(110) intermetallic Mg2Pd3Zn surface [P4/mmm], 8.4 Å thick / r²SCAN-L (remark: doubtful: it includes the strain energy of another functional's geometry) / surface energy: 1.2 J m⁻²
PtAu5 [Cmmm] / r²SCAN / DOS near EF (about ±0.2 eV): 0.289 states/eV per atom
Ti3SiO8 [P2/m], Pd substituting for Si, 1 in 4 / HSE / calculated largest gap near EF: 2.772 eV / calculated HOMO-LUMO gap: 2.772 eV
Mg3La4 [Cmmm], neutral Mg vacancy (site 1 of 2), 28-atom cell, Mg-rich / HSE (remark: doubtful: it includes the strain energy of another functional's geometry) / formation enthalpy: 0.8 eV
(110) intermetallic HfZrAg surface [P4/mmm], 4.5 Å thick / r²SCAN / DOS near EF (about ±0.2 eV): 1.252 states/eV per atom
rhodium silver fluoride (RhAg2F8) [C2/m] / HSE (remark: doubtful) / calculated energy gap: 0.5 eV
intermetallic Sc2NiZn3 [R-3m], Sc_Zn×, calculated in a cell of 24 atoms / r²SCAN / average outward displacement of the defect's nearest neighbors: 0.050 Å / maximum host-atom displacement Δr_max: 0.108 Å
S3Se2TeTi3 [P1] / PET-OMat-S (machine-learned potential) (remark: doubtful: it includes the strain energy of another functional's geometry) / E_form: -1.1 eV per atom
Al2GaRhSc3Sn2, (010) thin film, film thickness ca. 12 Å, Miller–Bravais indices {10-10} in the underlying hexagonal lattice / HSE / calculated energy gap: 0.0 eV
Cu3VSe2Te2 [Cmm2], neutral V-on-Te antisite, 32-atom cell / r²SCAN50 / net magnetic moment of the simulation cell (spin only): 5 μ_B / largest on-site spin moment: 2.961 μ_B
lanthanum scandium selenide (LaScSe2) [R-3m], (11-20) slab, 4.0 Å thick / HSE (remark: doubtful) / DOS near EF (about ±0.2 eV): 0.583 states/eV per atom
indium zirconium fluoride (InZrF5) [Cm] / r²SCAN (remark: doubtful) / directional harmonic mean hole mass ⟨1/mh*⟩⁻¹: 1.439 m_0
GaIn7Se4Te4 [Pm] / HISS / calculated largest gap near EF: 1.044 eV / calculated HOMO-LUMO gap: 1.044 eV
In4GaAsSb4 [Imm2] / BEEF-vdW (remark: doubtful: it includes the strain energy of another functional's geometry) / E_form: -0.1 eV per atom
AsF5K2O [I4mm] / GGA-PBEsol / average high-frequency dielectric constant: 2.126 / directionally averaged long-wavelength refractive index: 1.458 / optical birefringence (extraordinary minus ordinary): 0.020
intermetallic Co2Ni4Cu3Pt [C2] / GGA-PBEsol / magnetic moment per atom: 0.5 μB per atom